copper (space group Fm-3m), step along [011] on the (100) surface, 1 ML high, unreconstructed by RPBE on rescaled PBEsol geometries (remark: the same calculation in r2SCAN+rVV10 missed its lab check) => step formation energy per length (extrapolated to an isolated step from terraces 3.8 to 13.9 Å wide) 45.8 meV/Å